m-Hf$_{0.5}$Zr$_{0.5}$O$_2$ ($\bar{1}$11) slab in vacuum (P21/c, 6 cation layers), Hf and Zr on alternating cation planes, unpassivated surfaces, 2 Ga_Hf and 1 V_O per 44 Å² supercell, dopants in the next-to-outermost cation layer
functional: LDA on r2SCAN+rVV10 geometries
remark: the same calculation in r2SCAN+rVV10 missed its lab check; includes a move of the O vacancy to the surface
ΔE$_{seg}$(Ga) relative to the middle of the film, < 0 if favorable: -0.367 eV per Ga